r²SCAN+rVV10 run on clean TiN(100), RuO4 adsorbed on a full inhibitor layer of acetylacetone (enol) (bound by Hacac → C5H7O2* + ½ H2; 3.4 per nm²), A = 1.78 nm² per cell (remark: it binds more strongly between the inhibitors; its electronic state is in doubt; the adsorbed precursor is ionized, so this holds only at about one per cell) finished: shortest O–H distance between the molecule and an inhibitor (O in the molecule, H in the inhibitor) = 2.19 angstrom, Δz of the precursor's Ru from the undisturbed layer's top heavy atom, positive above it = 2.6 angstrom, Bader charge of the adsorbate = -0.79 e
r²SCAN+rVV10 run on amorphous SiO2 with 4.1 OH per nm², Mo(CO)6 adsorbed on a full inhibitor layer of butyl(dimethylamino)dimethylsilane (bound by SiMe2(nBu)(NMe2) + H* → SiC6H15* + C2H7N; 2.1 per nm²), less one molecule per cell,, 1.45 nm² cell (remark: one patch of a glass that a learned potential made; the slab has a lower form) finished: shortest O–H distance between the molecule and an inhibitor (O in the molecule, H in the inhibitor) = 2.49 angstrom, Δz of the precursor's Mo from the undisturbed layer's top heavy atom, positive above it = -1.3 angstrom, Bader charge of the adsorbate = -0.03 e